Calculated properties

| Compound | Space group | System | Functional | Remark | Result |
|---|---|---|---|---|---|
| Ir(111), with a quarter layer of O in fcc hollows (2×2) | - | band of the symmetric Ru-C stretch of CH bonded to two C and Ru (one mode per cell) at the reacting site after the step RuCp2 → Ru(C5H5)* + C5H5*, 1.0 nm² cell | r2SCAN+rVV10 | such values missed their lab check in r2SCAN+rVV10; the product may have lower forms | harmonic wavenumber 344 cm-1; harmonic wavenumber with D in place of H 329 cm-1 |
| the aqueous cleavage of the Y-O bond of Y(OH)2(H2O)-OY(OH)2(H2O) (a cluster model of Y2O3) by HF2⁻ | - | 3 further explicit waters, etchant at 1 mol/L, a path on which the metal first binds the new group | LC-ωPBE-D3(BJ)/SMD//B3LYP-D4 | this method missed its lab check; the change with temperature is unreliable; the metal has fewer neighbors than in many solids, so may react far more easily than its film; the metal may hold too few waters; ωB97M-V's barriers on metals are below measured ones; forms with a further bridge, which can be much lower, were left out | log10 of the Eyring rate per bond in s⁻¹ (80 °C, 1 mol/L of etchant) 7.5 |
| gaseous TiCl4(NCMe) | - | name: (acetonitrile)tetrachlorotitanium | r2SCAN-D4//ωB97X-D3(BJ) | not checked against measurements; the ion may have a lower form | adiabatic electron affinity (the anion is in loosely held pieces) 2.49 eV |
| bilayer of a-Al2O3 on top of a-InGa3Zn2O8 | - | O atom (bonded to 1 O at 1.45 Å, 1 Ga at 1.97 Å and 1 In at 2.23 Å; 3.3 Å from the defect's centre; 3.2 Å into the amorphous InGa3Zn2O8 from the interface) at a Ga vacancy with added H (charge 0; 1.5 Å into the amorphous InGa3Zn2O8 from the interface) in a stack | r2SCAN ΔSCF on HSE06 geometries | atoms' shifts narrowly missed their lab check; one small model of the interface; includes a wider rearrangement of the stack; atoms move off their sites; a final state kept from drawing electrons into an empty level | core-level O 1s binding-energy shift (relative to the mean line inside the amorphous InGa3Zn2O8 without the defect) 1.74 eV |
| hexagonal lanthanum(III) oxide | P-3m1 | Si-vacancy pair (Si_{La}–Va_{La}), charge -1, spin 1/2, about C1 symmetry, nucleus: O with 1 O at 2.40 Å and 4 La at 2.48 to 3.04 Å, with the most spin | DD-PBE0 on HSE06 geometries | this charge is never the stable one | isotropic ¹⁷O hyperfine coupling a -39.8 MHz; axial ¹⁷O hyperfine coupling b (A∥ = a + 2b) -110 MHz; quadrupole coupling eQVzz/h of ¹⁷O -12.9 MHz; net spin on the atom (in its Voronoi cell) 0.746 electrons |
| an intermediate of the gas-phase ligand exchange NbF5 + In(CH3)3 → Nb(CH3)F4 + In(CH3)2F | - | singlet, with both the old and the new bonds | ωB97X-D3(BJ) | - | Nb-F distance (bond that the reaction breaks) 2.01 Å; Nb-F Mayer bond order (bond that the reaction breaks) 0.55; In-C distance (bond that the reaction breaks) 2.40 Å; In-C Mayer bond order (bond that the reaction breaks) 0.31; Nb-C distance (bond that the reaction forms) 2.35 Å; Nb-C Mayer bond order (bond that the reaction forms) 0.79 |
| perovskite phase of KNbO3 | - | (111) film at +2% biaxial strain, space group Cm | HSE06 on r2SCAN+rVV10 geometries | not checked against measurements | calculated band gap 3.8 eV |
| diamond (carbon) | - | Er at a substitutional site, charge state +1, free-carrier scattering neglected, defect concentration 1 × 10²⁰ cm⁻³, T = 300 K, RTA | r2SCAN + T-matrix and Boltzmann transport | this method missed its lab check on dopants that give free carriers; may not be converged in the phonon mesh; rough, as its electronic state depends on the k-points; its structure depends on the supercell's size | phonon frequency (below which 50% of the heat is carried) 13 THz; phonon mean free path (below which 50% of the heat is carried) 83 nm |
| amorphous Ga-Zn-O with Ga:Zn = 2:1 | - | O atom (bonded to 2 Ga and 1 Zn; 3.97 Å from the defect) at an O vacancy (charge 0; the missing O was bonded to 3 Ga; nearest metals Ga at 1.4 Å, Ga at 1.5 Å, Ga at 2.8 Å, Ga at 3.4 Å and Ga at 3.6 Å) | r2SCAN | such values missed their lab check; a learned potential made the glass; includes a lasting rearrangement of the glass | quadrupole coupling C_Q of ¹⁷O 4.95 MHz; field-gradient asymmetry η 0.50 |
| reconstructed bare m-HfO2 (001), with O swapped for 2 F at 11.4 nm⁻² | - | recoil ejection of HfF from the surface, kick along the outward normal to the group HfF as a whole with ligands that it shared with its neighbours, which has 3 Hf-O, 3 Hf-F and 1 F-Hf bonds to the surface and whose Hf lies 1.41 Å below the highest atom, 1.06 nm² cell at 0 K, one trajectory after a recoil of 22.13 eV, the departing fragment being the kicked atoms with any ligands that hung on them, less any that have broken away | r2SCAN molecular dynamics | may be off, as the trajectory didn't conserve energy well | magnetic moment within the departing fragment's atomic spheres (at 12.87 fs) 0.00 μB; magnetic moment within the departing fragment's atomic spheres (at 23.47 fs) 0.00 μB; magnetic moment within the departing fragment's atomic spheres (at 37.64 fs) 0.00 μB; magnetic moment within the departing fragment's atomic spheres (at 53.61 fs) 0.00 μB; magnetic moment within the departing fragment's atomic spheres (at 71.78 fs) 0.00 μB; magnetic moment within the departing fragment's atomic spheres (at 92.08 fs) 0.00 μB |
| [Mo(C2H3O2)(OH)3(H2O)2] in aqueous solution | - | distorted octahedral, triplet, ligand bound by 1 carboxyl O; ligand, in any protonation state: acetate | ωB97M-V/SMD//B3LYP-D4 with no outer waters | - | HOMO energy -8.526 eV; LUMO energy (may be a diffuse state) 0.521 eV; continuum solvation energy -150.2 kJ/mol; dipole moment 12.37 D |
| (Zn, La) co-substituted perovskite SrZrO3 (1 Zn on Zr sites and 2 La on Sr sites per 8 formula units) | - | lowest arrangement found, stress-free, space group P1 | r2SCAN+rVV10 | not checked against measurements | mean bond length of Zn 2.122 Å; shortest bond of Zn 2.087 Å; effective coordination number of Zn 6; largest displacement of Zn from its ideal site 0.04 Å; largest displacement of O from its ideal site 0.58 Å |
| Ta | Im-3m | Rh on Ta's site | optB86b-vdW on r2SCAN geometries | not checked against measurements | solution energy (against bulk Rh) -1.27 eV |
| initial complex of WH3(O)F with AlH3 on the gas-phase ligand-exchange pathway to WH4(O) + AlH2F | - | singlet | r2SCAN-D4//ωB97X-D3(BJ) (ωB97X-V for some structures) | not checked against measurements | enthalpy at 298 K relative to the separated reactants -139.4 kJ/mol |
| SiI2* dissociation to SiI* + I* over Si-precovered, Si-terminated TaSi2(10-12) (15.7 adatoms/nm²) | - | 1.53 nm² cell | RPBE//rev-vdW-DF2 | the barrier may be too high, as the path starts above the reactants' lowest state; counts from the reactant's rearranged layer; the top may be too high, as its layer is in a higher form than the reactant's; the layer is metastable | energy of the transition state relative to the gas-phase reactant -1.08 eV |
| p(2×2) asymmetric-dimer phase of clean Si0.5Ge0.5(100) | - | Zn atom (in C2H5Zn; bonded to C, and to Ge of the surface) of reacted ZnEt2 (split into C2H5Zn (on Ge) and C2H5 (on Si)), coverage 0.82 per nm² | HSE06 ΔSCF on r2SCAN+rVV10 geometries | its lab check passed, but had no case like this; one random arrangement of the alloy; its calibration, in a metal, may not carry over; other products may be lower | core-level Zn 2p3/2 binding energy (from the vacuum level of the adsorbate-free surface, calibrated to one measured line) 1027.49 eV |
| WO3 glass | - | one He atom, at one cell's bottleneck, centred 3.44 Å from the nearest atom of the undisturbed glass, closest contact He to O 3.43 Å | rev-vdW-DF2 on r2SCAN+rVV10 geometries | not checked against measurements; a learned potential made the glass; its cells are open ones, with large voids; the top is approximate, as no saddle converged | barrier to permeation (highest point of the easiest path through the glass, relative to the free gas) -0.02 eV; barrier to diffusion (highest point of the easiest path through the glass, relative to the lowest site) 0.02 eV |
| amorphous In-Ga-O with In:Ga = 1:1 | - | O atom (bonded to 3 In and 1 Ga; to 2 In and 1 Ga without the defect; 3.01 Å from the defect) at interstitial H (charge -1; as a hydroxyl; nearest metals Ga at 2.6 Å, In at 2.7 Å, In at 2.9 Å, In at 2.9 Å and Ga at 2.9 Å) | r2SCAN | not checked against measurements; a learned potential made the glass; metals trap two of the electrons, and in HSE06 such forms are almost never as stable as charge +1; without the cell's charged background, about 0.2 eV higher per unit of positive charge; with the core hole its sign may differ | initial-state O 1s binding-energy shift (relative to its element's mean in the defect-free film) 0.37 eV; initial-state O 1s binding-energy shift (relative to the same atom without the defect) 0.18 eV |
| gaseous Ti(NH2)(NMe2) | - | name: amido(dimethylamido)titanium | binary-encounter-Bethe (BEB) theory on G0W0 levels//ωB97X-D3(BJ) | not checked against measurements; a structure keeps a stray imaginary mode | total electron-impact ionization cross section at 8 eV 0.360 Å²; total electron-impact ionization cross section at 10 eV 1.22 Å²; total electron-impact ionization cross section at 12 eV 2.30 Å²; total electron-impact ionization cross section at 15 eV 4.15 Å²; total electron-impact ionization cross section at 20 eV 7.66 Å²; total electron-impact ionization cross section at 30 eV 12.4 Å² |
| out-diffusion of H at Si-terminated MnP-structured RhSi(011) | - | axes b < a < c, the most weakly bound atom of an adsorbed layer of 10.1 H atoms/nm² (8 per cell), with the others left on the surface, from its most stable site 2.15 to 4.3 Å deep to that up to 2.15 Å deep, no tunneling | BEEF-vdW + harmonic transition-state theory on rescaled rev-vdW-DF2 geometries and vibrations | not checked against measurements | log10 of the rate constant in s⁻¹ (200 °C) 9.9; log10 of the rate constant in s⁻¹ (300 °C) 10.5; log10 of the rate constant in s⁻¹ (400 °C) 11.0 |
| gaseous RuH | - | name: ruthenium monohydride | binary-encounter-Bethe (BEB) theory on Hartree-Fock orbitals with an ωB97M-V threshold | not checked against measurements; its ionization threshold is unsure | total electron-impact ionization cross section at 10 eV 0.485 Å²; total electron-impact ionization cross section at 12 eV 1.15 Å²; total electron-impact ionization cross section at 15 eV 2.40 Å² |
| the gas-phase dissociative electron attachment e⁻ + V(O)Et3 → V(O)Et2⁻ (rearranged) + C2H5 | - | - | ωB97M-V//ωB97X-D3(BJ) | not checked against measurements | thermochemical threshold energy at 0 K 0.68 eV |
| Ge dangling bond with two Ge and one O back bonds near the Ge(001)/Al2O3 interface | - | 0.3 Å into the Ge from interface 2, the lower (001) face of Ge against Al2O3, total charge 0, reaction: Ge-H + HF → Ge-F + H2 | HISS | one path at one site in one model; the products have a lower arrangement; not checked against measurements | reverse barrier 0.73 eV |
| gaseous Pd(OH)(Me-amd) | - | name: (N,N'-dimethylacetamidinato)(hydroxo)palladium | binary-encounter-Bethe (BEB) theory on G0W0 levels//ωB97X-D3(BJ) | not checked against measurements | total electron-impact ionization cross section at 70 eV 24.7 Å²; total electron-impact ionization cross section at 100 eV 24.3 Å²; total electron-impact ionization cross section at 200 eV 19.8 Å²; total electron-impact ionization cross section at 500 eV 11.9 Å²; total electron-impact ionization cross section at 1000 eV 7.30 Å² |
| amorphous In-Ga-O with In:Ga = 2:1 | - | In atom (neighbours O at 2.08, 2.13, 2.16 and 2.20 Å; H at 1.99 Å; nearest metal Ga at 3.04 Å; 1.99 Å from the defect) at an O vacancy holding one H (charge +1; as H on metal; the missing O was bonded to 4 In; nearest metals In at 2.1 Å, In at 2.1 Å, In at 2.4 Å, In at 2.5 Å and Ga at 3.4 Å) | LAK on r2SCAN geometries | such values missed their lab check, which had only other elements; a learned potential made the glass | quadrupole coupling C_Q of ¹¹⁵In -251 MHz; field-gradient asymmetry η 0.21 |
| a Si dangling bond (backed by two O and one Si) near the interface of SiO2 on Si(111) | - | 1.4 Å into the amorphous SiO2 from interface 1, total charge +1, reaction: Si-H + H in a bond of the channel → bare Si + H2 | HSE06 + transition-state theory with a kT/h prefactor | one path at one site in one model; the reactants have a lower arrangement; this method missed its lab check | log10 of the zero-point-corrected forward rate per second (at 125 °C) -1.3; log10 of the zero-point-corrected forward rate per second (at 400 °C) 4.8 |
| substrate-free ZrO2 film 6 cation layers thick, cut parallel to the (001) plane of the monoclinic P21/c crystal | - | 2×1 cell, bare, doped with 1 Ti for Zr per 54 Å² cell, dopants in the second cation layer | LDA on r2SCAN+rVV10 geometries | the same calculation in r2SCAN+rVV10 missed its lab check | segregation energy from the film's middle (negative if favorable) -0.167 eV per Ti |
| Si2N2O | Cmc21 | Al on Si's site next to Al on Si's site, charge 0, C1 symmetry, atom: the defect's Al, with 1 O and 3 N as neighbours | r2SCAN | a nearby empty level may soften the modes too much | on-site force constant (stiffest axis, with all other atoms held) 34.2 eV/Å²; on-site force constant (middle axis, with all other atoms held) 24.0 eV/Å²; on-site force constant (softest axis, with all other atoms held) 19.3 eV/Å² |
| zircon (ZrSiO4) | - | P-H pair (P_{Si}–H_{i}), charge -1, spin 1/2, about C1 symmetry, nucleus: O with 1 P at 1.58 Å and 2 Zr at 2.25 to 2.36 Å, 2.36 Å from the atom with the most spin | r2SCAN on HSE06 geometries | this charge is never the stable one; in a test radical the isotropic part was over 25% off the all-electron value | isotropic ¹⁷O hyperfine coupling a -1.11 MHz; axial ¹⁷O hyperfine coupling b (A∥ = a + 2b) -1.24 MHz |
| reaction Co(Me-amd)2* + H* → Co(Me-amd)* + HMe-amd* on Co(0001) | - | HMe-amd: N,N'-dimethylacetamidine, Me-amd: N,N'-dimethylacetamidinate | r2SCAN+rVV10//rev-vdW-DF2 | the same calculation in rev-vdW-DF2 missed its lab check; its magnetic state may differ from rev-vdW-DF2's | activation barrier from the separately adsorbed reactants 1.79 eV |
| amorphous In-Zn-O with In:Zn = 1:1 | - | O atom (bonded to 3 In and 1 Zn; 2.92 Å from the defect) at an O vacancy with one H 4.6 Å away (charge -1; as H on metal; the missing O was bonded to 3 In and 1 Zn; the metals nearest to the vacant site are In at 1.7 Å, In at 2.3 Å, In at 2.5 Å, In at 2.5 Å and Zn at 3.5 Å) | LAK on r2SCAN geometries | such values missed their lab check; a learned potential made the glass; it may ionize in a larger cell; metals trap two of the electrons, and in HSE06 such forms are almost never as stable as charge +1; the sign means little, as η is near 1 | quadrupole coupling C_Q of ¹⁷O -2.57 MHz |
| isolated Ru adatom on a pseudomorphic Cu monolayer on Pt(111) | - | - | r2SCAN+rVV10 | this method missed its lab check on metal adatoms; the adatom is metastable, as it's lower once it enters or rearranges the surface; it's partly embedded in the top layer; the program warned about an electronic state; functionals disagree on its spin; the added element's arrangement is assumed | adsorption energy from the free atom (negative if bound) -3.998 eV |